{"compound": "Au4Y3LaGe4", "space_group": "C2/m", "method": "PET-OMAD-S (machine-learned potential)", "remark": "doubtful: the cell and its end members may not have kept one structure", "formation energy referenced to the P63/mmc phases of LaAuGe and YAuGe [meV atom⁻¹]": -1.584}